Compound & Symmetry & Case & Method & Remark & Result \\
\hline
diamond cubic Si & Fd-3m & Bi-vacancy complex (Bi_Si–V_Si), charge 0, spin 1/2, about Cs symmetry, nucleus: Si with 3 Si at 2.34 to 2.35 Å, 3.85 Å from the atom with the most spin & r²SCAN on HSE06 geometries & the ground state is unsure; may be spin-contaminated; rough, as it's sensitive to the k-mesh; the isotropic part lacks core polarization & isotropic hyperfine interaction with the ²⁹Si nucleus 240 MHz; b(²⁹Si) (A∥ = a + 2b) 42.9 MHz \\
rock-salt MgO & - & Ga–Li complex (Ga_Mg–Li_Mg), charge +1, spin 1/2, about Cs symmetry, nucleus: O with 6 Mg at 2.07 to 2.13 Å, 2.94 Å from the atom with the most spin, mean of 2 alike & PBEsol on HSE06 geometries & HSE06, which gave the structure, may spread the hole too far & isotropic hyperfine interaction with the oxygen-17 nucleus -0.69 MHz; axial component of the ¹⁷O hyperfine tensor, (A∥ − A_iso)/2 -5.00 MHz; eQV_zz/h at the ¹⁷O nucleus -0.61 MHz; atomic spin population (Voronoi partitioning) 0.031 electrons \\
a shorted capacitor of polar (Pca21) ZrO2 (111) between Ru(0001) electrodes & - & 6 cation planes thick, hcp Ru strained to fit the film, abrupt single-domain model, polarization counted from cubic fluorite, with 1/2 F added for each outermost cation at its top interface, polarized away from the top interface & PBEsol on r²SCAN+rVV10 geometries & not checked against measurements & change in electron barrier height at the top interface relative to the stoichiometric interface 0.07 eV \\
amorphous Al2O3 on bixbyite In2O3(001) & - & O atom (bonded to 1 Hf at 2.07 Å and 3 In at 2.15 to 2.41 Å; bonded to the added Hf; 2.4 Å into the bixbyite In2O3 from the interface) at Hf on In's site with added H (charge +2; 3.6 Å into the bixbyite In2O3 from the interface) in a stack & HSE06 ΔSCF & atoms' shifts narrowly missed their lab check; one small model of the interface & core-level O 1s binding-energy shift (relative to the mean line inside the bixbyite In2O3 without the defect) 0.97 eV \\
IrAl & Pm-3m & K migration by the vacancy mechanism, on Al's site, paired with a vacancy of Al & optB86b-vdW on r²SCAN geometries & not checked against measurements; may not be converged with the cell's size & E_b(solute–vacancy), with E_b > 0 for attraction -0.29 eV \\
perovskite (BaTiO3)_8 cell with Zn occupying 1 and Ta occupying 2 of the Ti positions & - & lowest-energy configuration found, zero stress, space group Cm, pseudocubic axes with a ≤ b ≤ c & GGA-PBEsol & not checked against measurements & lattice parameter a 4.019 Å; lattice constant b 4.027 Å; cell length c 4.027 Å; volume per formula unit 65.16 Å^3; mean octahedron–anion–octahedron bond angle 174.6 °; max(abs(α − 90°), abs(β − 90°), abs(γ − 90°)) 0.1 ° \\
wurtzite GaN & P6_3mc & Ca–Mn complex (Ca_Ga–Mn_Ga), charge -1, spin 2, about Cs symmetry, nucleus: Mn with 4 N at 1.87 to 2.04 Å, part of the defect and with the most spin & HSE06 hybrid DFT & - & atomic spin population (Voronoi partitioning) 3.798 electrons; atomic s spin population ρ_s (PAW sphere) 0.025 electrons; net p-electron spin within the atom's projector augmented-wave sphere 0.054 electrons; d-orbital spin population in the atom's PAW sphere 3.631 electrons \\
one additional C atom incorporated in an amorphous W2N matrix & - & in one cell, at the highest saddle of the easiest endless path, with nearby atoms W 1.97, W 2.05, W 2.13, W 2.13, W 2.13 Å away, without zero-point energy & r2SCAN meta-GGA & not checked against measurements; the glass itself settled at a site, which makes this unsure; a most stable site has a host atom moved to another place, and a lower one may have been missed; for H in metallic glasses such barriers are mostly above the measured ones; a learned potential made the glass & activation energy for diffusion 3.10 eV \\
a-SiO2 terminated by OH at an areal density of 4.1 nm⁻² & - & gain peak (mostly the Si-O stretch of O bonded to Hf and Si; the lower in wavenumber of 2 such) in the infrared difference spectrum (after less before, reacting groups only, field normal to the surface, 20 cm-1 line width) of the step (O)2HfCl2* + H2O → (O)2HfCl(OH)* + HCl (earlier: HfCl4 binds at O-H and loses Cl as HCl, then the grafted group loses Cl as HCl to another O-H), 1.5 nm² surface cell & r²SCAN+rVV10 & not checked against measurements; one small patch, and a learned potential made the glass; the product may have lower forms & integrated absorption intensity A gained per cell, as for one IR line of equal height 9.8 km/mol \\
CoCl2 adsorbed on Al/Co-terminated CoAl(110) precovered with 14.3 Al per nm² & - & 0.91 nm² cell & r²SCAN+rVV10//rev-vdW-DF2 & the same calculation in rev-vdW-DF2 missed its lab check on clean surfaces; an adsorbed state may be short-lived; it may split as it lands; the slab's lower magnetic state isn't used & adsorption energy E_ads (negative = bound) -3.81 eV \\
glassy ZrSiO4 & - & reaction Si-O + H2 → Si-H + H-O of one molecule with one Si-O bond, one representative site, d(Si–O) = 1.64 Å, ∠Si–O–Si = 120°, attacked Si bound to 4 O, leaving O to 2 Si & r²SCAN+rVV10 & not checked against measurements; a learned potential made the glass; the search is unsure in glasses with a metal & initial-state energy (molecule next to the bond) referenced to the free gas and the bare glass 0.07 eV \\
Mg on Ru's site in amorphous Ru50Zr50 & - & mean over sites & r2SCAN meta-GGA & not checked against measurements; a learned potential made the glass; some hops end in hardly any well; sites were chosen for an easy hop of the host's atom & E_m into a neighbouring V_Ru 0.67 eV \\